Crystal & System & Theory & Remark & C 1s BE shift relative to C coordinated to 3 H and one N in tris(dimethylamino)silane (TDMAS) vapor [eV] & C 1s XPS binding energy shift due to initial-state effects, relative to C attached to 3 H and N in 3DMAS vapor [eV] & Final-state (screening) part of the C 1s shift (relative to C bonded to 3 H and N in gaseous SiH(NMe2)3) [eV] \\
\hline
Si(100)-(2×1), with one H on each dimer atom & C atom (in C4H13N2Si; bonded to 3 H and N; one of 4 alike) of the adsorbed product of the step Si-H* + SiH(NMe2)3 → Si-SiH(NMe2)2* + HNMe2, coverage 0.85 per nm² & r2SCAN ΔSCF on r2SCAN+rVV10 geometries & not checked against measurements; the product may have lower forms & -1.05 & 0.57 & -1.62 \\